* adsorbed N atom on F-precovered Ru(0001), F precoverage 7.9 × 10¹⁴ cm⁻², 1.02 nm² cell: rev-vdW-DF2 (remark: this method missed its lab check on clean surfaces) formation energy referenced to gas-phase NH3 and H2 0.13 eV, coverage-induced change in adsorption energy from the clean surface (positive if weaker) 0.50 eV
* an O vacancy near the interface of amorphous Al2O3 on amorphous InGaZnO4, 1.2 Å into the amorphous Al2O3 from interface 1, at a site bonded to 2 Al + 1 Ga, Fermi level at the VBM of amorphous InGaZnO4, against O2 molecules: r²SCAN (remark: one site in one model; includes a wider rearrangement of the stack; not converged with the cell's size; a lower structure may be missing; not checked against measurements) E^f (q = +2) 0.12 eV
* CH3CH2CH adsorbed on the Si-terminated (112) surface of tetragonal MoSi2: rev-vdW-DF2 (remark: this method missed its lab check) formation energy referenced to gas-phase CH4 and H2 1.70 eV
* one H substituting for O in amorphous In-Ga-Zn oxide (In:Ga:Zn = 4:1:1), mean over sites, Fermi level at the conduction band minimum, against ½O2 and ½H2: r²SCAN (remark: a learned potential made the glass; not checked against measurements) defect formation energy E^f[X^q] for q = +1 2.92 eV
* SiCl2I adsorbed on Si-terminated PtSi(011) (axes b < a < c): optB88-vdW//rev-vdW-DF2 (remark: the same calculation in rev-vdW-DF2 missed its lab check) formation energy relative to HCl(g), SiH4(g), HI(g) and H2(g) -3.61 eV
* a-Ga-Zn-O (Ga:Zn = 2:1) containing an Cl_i defect, at a site where it rests at charge -1 as a chloride ion, with Cl bonded to Zn at 2.22 Å, Fermi level at the conduction band minimum, against ½Cl2: r²SCAN (remark: a learned potential made the glass; not checked against measurements; one site in one model) defect formation energy E^f[X^q] for q = -1 -1.26 eV
* fluorine substituting for oxygen in amorphous indium zinc oxide with In:Zn = 5:1, at an O site originally bonded to In at 2.04 Å, In at 2.11 Å, In at 2.15 Å, Fermi level at the conduction band minimum, against ½F2 and ½O2: HSE06 (remark: a learned potential made the glass; not checked against measurements; one site in one model; in a larger cell the conduction band may take its electrons; includes a lasting rearrangement of the glass) defect formation energy E^f[X^q] for q = -1 1.74 eV
* nitrogen substituting for oxygen in amorphous indium zinc oxide with In:Zn = 1:3, at an O site originally bonded to In at 2.08 Å, In at 2.11 Å, Zn at 2.15 Å, In at 2.35 Å, Fermi level at the conduction band minimum, against ½N2 and ½O2: HSE06 (relaxed in HSE06) (remark: a learned potential made the glass; not checked against measurements, and a related check on crystals missed; one site in one model) defect formation energy E^f[X^q] for q = +1 3.90 eV, defect formation energy E^f[X^q] for q = 0 4.34 eV, defect formation energy E^f[X^q] for q = -1 4.02 eV
* Co(CH2CHCH)(CO)3 adsorbed on Co/Si-terminated CoSi(100) precovered with 3.8 CO per nm², 1.56 nm² cell: optB88-vdW//rev-vdW-DF2 (remark: the same calculation in rev-vdW-DF2 missed its lab check on clean surfaces) E_f (vs. Co(s), CH4(g), H2O(g), H2(g)) 6.61 eV, coverage-induced change in adsorption energy from the clean surface (positive if weaker) -0.16 eV
* substitutional F at the O site in low-density amorphous InGaZnO4 (ρ = 5.24 g/cm³), at an O site originally bonded to Zn at 2.02 Å, Zn at 2.04 Å, In at 2.22 Å, In at 2.23 Å, Fermi level at the conduction band minimum, against ½F2 and ½O2: HSE06 (relaxed in HSE06) (remark: a learned potential made the glass; not checked against measurements; one site in one model) defect formation energy E^f[X^q] for q = +1 -0.89 eV, defect formation energy E^f[X^q] for q = -1 0.05 eV
* interstitial H near the interface of amorphous Al2O3 on β-Ga2O3(-201), 0.0 Å into the β-Ga2O3 from interface 2, bonded to 1 O at charge +1, bonded to 1 Ga at charge -1, Fermi level at the VBM of β-Ga2O3, against H2 molecules: HSE06 (remark: one site in one model; not checked against measurements) E^f (q = +1) -3.54 eV
* Al(CH3)Br adsorbate on Al-terminated γ-TiAl (110): rev-vdW-DF2 (remark: this method missed its lab check) E_f (vs. Al(s), HBr(g), CH4(g), H2(g)) -1.78 eV